Calculations on orthorhombic La₂Zn₅Sn in Cmcm with r²SCAN yield an average vacancy-set energy of 1.53 eV.
With r²SCAN, we obtain for trigonal Ti₂Mn₄Al₃ in P-3m1 a lowest E_f (antisite pair) of 0.42 eV.
With r²SCAN, we obtain for triclinic Bi₁₆Ti₁₅VO₅₆ in P-1 a calculated energy gap of 0.95 eV.
With r²SCAN, we obtain for orthorhombic LiTi₆₃ in Fmm2 a magnetization M of 0.00 μB/atom.
With r²SCAN, we obtain for NeY4Hf4N7 in R3m (no spin) a volumetric mass density of 9.11 g/cm³, a cohesive energy (E_coh) of 6.12 eV atom⁻¹ and a N(EF) of 0.203 per eV per atom.
Calculations on a Pd_Al center in cubic InAl₃As₄ in P-43m with the study of a defect (r2SCAN, against HSE06's band edges, with one trapped carrier's self-interaction removed) yield a defect formation energy for a midgap Fermi level, minimized over the allowed atomic chemical potentials of 1.97 eV.
Calculations on monoclinic OsAsSe in P2₁/c with HSE06 yield a calculated energy gap of 1.90 eV.
With r2SCANh, we obtain for Zn8Ge8Te7SeO48 in P312 a volume of 10.6 Å3/atom.
With the study of a defect (r2SCAN+rVV10, against HSE06's band edges, with one trapped carrier's self-interaction removed), we obtain for an Ag_Cd center in monoclinic Cd₂Zn₂TeSe₃ in C2 a defect formation energy for a midgap Fermi level, minimized over the allowed atomic chemical potentials of 0.54 eV and a mid-gap defect formation energy minimised over sites and allowed chemical potentials of 0.54 eV.
With HSE06 without dispersion (on r2SCAN+rVV10's structures), we obtain for 2H-NbSe2 in P63/mmc (scheme: MBD-FI, parts: layers) a HSE06 interlayer binding energy without van der Waals correction of -2.4 meV/Å².
With r²SCAN, we obtain for a (110) slab of orthorhombic InS (indium(II) sulfide) in Pnnm (remark: perhaps lowered by a distortion) an E_surf of 0.48 J/m².
With r²SCAN, we obtain for the tetragonal Ta₄Nb₄Ru (210) surface in I4/mmm an E_surf of 2.78 J/m².
With r²SCAN, we obtain for monoclinic MgCdZn₂S₄ in Pc a high-frequency dielectric constant ε∞ (r2SCAN) of 4.93.
With the study of a defect (r2SCAN+rVV10, against HSE06's band edges), we obtain for an Oᵢ center in tetragonal MgHgZn₂Se₄ in I-42m a defect formation energy for a midgap Fermi level, minimized over the allowed atomic chemical potentials of 2.59 eV and an interstitial E_f at EF = Eg/2 (elemental chemical potential) of -0.58 eV.
Calculations on the trigonal Ra₅Ta₄O₁₅ (0001) surface in P-3m1 with r²SCAN yield an IP of 4.81 eV.
With r²SCAN, we obtain for the monoclinic Hf₃Be₂B₄ (112) surface in C2/m an E_surf of 2.87 J/m².
Calculations on orthorhombic La₂ZrO₅ in Pnma with DD-r2SCANH with spin-orbit coupling yield a DD-r2SCANH minimum direct gap minus fundamental gap of 0.00 eV.
Calculations on the zircon-type yttrium orthoarsenate (310) surface in I4₁/amd with r²SCAN yield an E_surf of 0.88 J/m².
With the study of a defect (r2SCAN+rVV10, against HSE06's band edges), we obtain for interstitial Fe in Sb16Se21S3 in P-1 a defect formation energy for a midgap Fermi level, minimized over the allowed atomic chemical potentials of 1.40 eV and an interstitial E_f at EF = Eg/2 (elemental chemical potential) of 0.75 eV.
With r²SCAN, we obtain for interstitial N in ThUCu4Si4 in P4/mmm a binding energy Eb of one inserted N atom of 0.32 eV, a ΔV_rel(N_i) of 4.8 Å^3 and a Δμ_tot of the cell upon incorporation of a single N atom of 0.16 μB.
With an estimate of Ce³⁺'s light (r2SCAN+U ΔSCF and a learned potential's force constants), we obtain for rhombohedral SrHfO₃ (strontium hafnium oxide) in R-3 an estimated ΔE_Stokes(Ce³⁺) of 0.33 eV and an estimated bandwidth of each component of the Ce³⁺ emission doublet at 300 K of 236 meV.
With r²SCAN, we obtain for a neutral V_O center in triclinic Lu₄Hf₃O₁₂ in P-1 (O-rich chemical potentials) a defect formation enthalpy ΔHf of 6.78 eV.
With a hydrogen-like model (on r2SCAN's band mass), we obtain for a Ga_Be center in monoclinic BeSiAsP in Cc (remark: a hydrogen-like estimate) an ionisation energy of the defect's deepest level with respect to the nearer band edge (HSE06) of 0.04 eV and a HSE06 gallium donor ionization energy of 0.04 eV.
With the study of a defect (r2SCAN, against HSE06's band edges, with one trapped carrier's self-interaction removed), we obtain for a Liᵢ center in zircon-type ZrSiO₄ a defect formation energy for a midgap Fermi level, minimized over the allowed atomic chemical potentials of -0.08 eV and an interstitial E_f at EF = Eg/2 (elemental chemical potential) of -1.31 eV.
With r²SCAN, we obtain for cubic Ca₃Rh₄Ga₄ in I-43m an E_form of -0.74 eV atom⁻¹.
Calculations on a neutral V_Se center in tetragonal CaSnSe₂ in P4/mmm (Se-rich chemical potentials) with r2SCAN+rVV10 yield a defect formation enthalpy ΔHf of 3.13 eV.
With r²SCAN, we obtain for the monoclinic Mg₂ZnTe₃ (010) surface in Cc a non-dissociative CH₄ adsorption energy with the r2SCAN functional of -0.17 eV.
With a fit to the RPA's screening (on r2SCAN's bands), we obtain for Sr3Ga3N5 in P-1 a range-separation parameter of the model dielectric function of 1.34 Å⁻¹.
Calculations on triclinic Ag₁₆SnSi₇S₂₄ in P1 with r2SCANh yield a volume of 21.9 Å3/atom.
With HSE06, we obtain for monoclinic Mg₈ZnN₆ in C2/m a calculated direct band gap of 2.38 eV.
Calculations on Sc5SiS4 in I4/m with r²SCAN yield a volumetric mass density of 3.46 g/cm³, a decomposition energy (negative if stable) of 2 meV per atom, a cohesive energy (E_coh) of 5.54 eV atom⁻¹ and a N(EF) of 0.40 per eV per atom.
Calculations on orthorhombic La₂(CN₂)NCl in Cmmm with HSE06 yield a calculated direct band gap of 3.43 eV.